DFT results

r²SCAN with HSE06 band edges run on KNaSmTaO₅ (P4/nmm), Na antisite on the K site (Na_K) finished: no. of unpaired e⁻ (charge +1) = 1, no. of unpaired e⁻ (charge 0) = 0.00
HSE06 hybrid DFT run on CH₅B₉Br₅Cs (P4/nmm), (101)-oriented surface, outermost layer H, subsurface H, from the bulk band edges finished: E_vac − E_VBM = 6.85 eV
RPA+ on HSE06's orbitals run on MoS2, Pd migration by the interstitial mechanism, bulk 2H, charge 0 (remark: The program warned of gap_may_close; this method missed its lab check) finished: hopping barrier within the (0 0 1) plane = 0.58 eV
HSE06 hybrid DFT run on AgAlO2 (P63/mmc), N on O's site finished: (0/1−) charge transition level above the VBM = 0.93 eV, (0/1−) charge transition level below the CBM = 1.92 eV
r2SCAN meta-GGA run on B20 MnSi (P213), neutral Mn vacancy, Mn-rich finished: defect formation energy = 1.77 eV
r2SCAN meta-GGA run on ordered Ga₀.₅Al₀.₅P (P4̄m2), neutral missing P atom (V_P), at the P-rich extreme finished: defect formation energy = 4.31 eV
HSE06 hybrid DFT run on α-quartz SiO₂ (P3₂21), Al-Hf pair (Al_Si–Hf_Si) finished: (0/1−) charge transition level above the VBM = 1.62 eV, (0/1−) charge transition level below the CBM = 6.16 eV
r²SCAN+rVV10 run on YSeBr (Pmmn) finished: energy per unit area required to peel a layer from the bulk = 13.6 meV/Å², E_exf = 53 meV/atom, ionisation energy I of the free-standing layer = 6.71 eV, single-layer electron affinity = 3.86 eV
HSE06 hybrid DFT run on SrHfO3 (Pnma), (100) surface, ending in 2 O over SrO, from the bulk band edges finished: electron affinity χ = 1.45 eV
r2SCAN meta-GGA run on diamond cubic Si (Fd-3m), Au on Si's site next to Bi on Si's site finished: (1+/0) charge transition level above the VBM = 0.09 eV, (0/1−) charge transition level above the VBM = 0.52 eV
HSE06 hybrid DFT run on PtOF₂ (Pca2₁), Pt self-interstitial (Ptᵢ) finished: (3+/2+) charge transition level above the VBM = 0.17 eV, (3+/2+) charge transition level below the CBM = 2.24 eV
r2SCAN meta-GGA run on distorted perovskite CaHfS₃, self-trapped hole polaron (remark: no self-trapped carrier was found) finished: trapping energy E_trap = 0.00 eV